{"formula": "trigonal W3TiCN3", "sg": "P3m1", "xc": "MACE-MPA-0 (machine-learned potential)", "formation energy [eV per atom]": -0.41}
{"formula": "trigonal Sn3Ni2La9", "sg": "P-3m1", "xc": "BLYP", "remark": "doubtful: it includes the strain energy of another functional's geometry", "formation energy [eV per atom]": -0.36}
{"formula": "Cs2IrF6", "sg": "Fm-3m", "xc": "r2SCAN meta-GGA", "formation energy [eV per atom]": -2.41}
{"formula": "RhCo3P", "sg": "Pm-3m", "xc": "RPA@PBEsol", "remark": "doubtful: it includes the strain energy of another functional's geometry", "formation energy [eV per atom]": 0.51}